Within GGA-PBEsol, Zn at the Σ13 (510)[001] symmetric tilt grain boundary in bcc Mo (one solute atom per 0.76 nm²) (remark: only its sign in r2SCAN was checked against measurements) is found to have a Rice-Wang strengthening energy per solute atom (positive = strengthening, negative = embrittling), solute in its most stable site on either fracture surface of -1.23 eV.

Within RPBE, the B-doped (20$\bar{2}$1)[1$\bar{2}$10] symmetric tilt GB in hcp Ru (solute concentration at the boundary of 1 atom/0.72 nm²) (remark: only its sign in r2SCAN was checked against measurements) is found to have a Rice-Wang strengthening energy per solute atom (positive = strengthening, negative = embrittling), solute in its most stable site on either fracture surface of -0.44 eV.